Q: What does r2SCAN+U give for alpha-Cu3V2O8 (P-1)?
A: The net magnetization is 0.0 μB/atom.

Task: estimate the r2SCAN+rVV10 result for KGaTe (Cmcm, #63).
Answer: net magnetization 0.0 μB/atom

Q: What does r2SCAN+rVV10 give for Y3ZrO (Pm-3m, #221)?
A: The calculated Eg is 0.0 eV.

Task: estimate the r²SCAN result for Ca2PtIrO6 (P21/c).
Answer: net magnetization 0.0 μB/atom

Q: What does r²SCAN give for MnCo (P4/mmm, #123)?
A: The calculated Eg is 0.0 eV.

Q: What does r²SCAN give for the (13-1) surface of AgCd15Be8O24 (P1) (remark: may be polar)?
A: The γ_surf is 0.9 J m⁻².

Q: What does r²SCAN give for Zr6CO (0001) (R32, #155)?
A: The γ_surf is 1.8 J m⁻².

Q: What does r2SCAN+rVV10 give for orthorhombic Ba2SiO4 (Pnma)?
A: The conduction-band effective mass is 0.72 m₀.